Simulation summary

Calculations on the etch step (*Si)SiCl3 → *SiCl + SiCl2(g) (SiCl2 leaving; once the site has reacted with 2 HCl) on Si(100) 2×1 with both atoms of every dimer bearing one H (periodic surface cell, 1.18 nm² in area) with transition-state theory on ωB97M-V//r2SCAN+rVV10 with a CCSD(T) cluster correction (remark: r2SCAN+rVV10 missed its lab check on barriers; the products lie above the transition state) yield a log10 of the rate constant of crossing the barrier in s⁻¹ (25 °C) of -16.5, a log10 of the rate constant of crossing the barrier in s⁻¹ (250 °C) of -3.6 and a log10 of the rate constant of crossing the barrier in s⁻¹ (600 °C) of 3.3.
With transition-state theory on rev-vdW-DF2//r2SCAN+rVV10, we obtain for the reaction O-H* + SiMe3(OEt) → O-SiMe3* + EtOH (first ligand exchange) on amorphous SiO2 with 4.1 OH/nm² (slab model with a 1.45 nm² lateral cell) (remark: r2SCAN+rVV10 missed its lab check on barriers; one patch of a glass that a learned potential made) a log10 of the rate constant of crossing the barrier in s⁻¹ (from the adsorbed state, 100 °C) of -6.6, a log10 of the rate constant of crossing the barrier in s⁻¹ (from the adsorbed state, 200 °C) of -2.7, a log10 of the rate constant of crossing the barrier in s⁻¹ (from the adsorbed state, 300 °C) of -0.2 and a log10 of the rate constant of crossing the barrier in s⁻¹ (from the adsorbed state, 400 °C) of 1.5.
With transition-state theory on HSE06-D3(BJ)//r2SCAN+rVV10, we obtain for the reaction Ge2H6(g) → Ge2H5* + H* (dissociative adsorption; Ge2H5 goes to the Ge atom and H to the Si atom) at the two atoms of one dimer (bare Si and bare Ge) on bare Si(001)-2×1 surface (slab model with a 2.36 nm² lateral cell) (remark: r2SCAN+rVV10 missed its lab check on barriers; a barrierless path may exist) a log10 of the rate constant of crossing the barrier in s⁻¹ (from the adsorbed state, 1000 °C) of 10.6.